First-principles data

We ran r²SCAN on the C-C pair (C_Al–C_O) in sapphire (Al₂O₃) (in its lowest form at each charge) (remark: not checked against measurements) and found that its lowest principal value of the elastic dipole (positive if it expands the crystal) (charge -1, Fermi level at the valence band top) is 3.0 eV, its middle principal value of the elastic dipole (positive if it expands the crystal) (charge -1, Fermi level at the valence band top) is 4.5 eV and its highest principal value of the elastic dipole (positive if it expands the crystal) (charge -1, Fermi level at the valence band top) is 7.7 eV.